Q: What does DFT-PBE give for ordered In<sub>0.25</sub>Al<sub>0.75</sub>P<sub>0.5</sub>As<sub>0.5</sub> [Pmm2] (-1.5% biaxial strain parallel to (010))?
A: The hole effective mass (harmonic mean over directions) is 0.266 m_0.

Q: What does DFT-PBEsol give for MoW<sub>2</sub>O<sub>9</sub> [Cmmm] (remark: doubtful: the gap is so narrow that the bands may be inverted)?
A: The hole effective mass (harmonic mean over directions) is 1.855 m_0.

Q: What does DFT (r2SCAN) give for SnHf<sub>3</sub>O<sub>8</sub> [C222] (remark: doubtful)?
A: The hole effective mass (harmonic mean over directions) is 2.827 m_0.

Q: What does DFT (LDA) give for SnNi<sub>2</sub>Sc<sub>2</sub>Te [R3m] (remark: doubtful: the gap is so narrow that the bands may be inverted)?
A: The hole effective mass (harmonic mean over directions) is 0.419 m_0.